Computed values

single Nb adatom on a MoS2 monolayer by r2SCAN+rVV10 -> distance to the nearest S atom (at its lowest site) 2.37 Å, height above the clean surface's outermost atom (at its lowest site) 1.44 Å, Bader charge (at its lowest site) 1.11 e, magnitude of its Hirshfeld spin moment (at its lowest site) 2.63 μB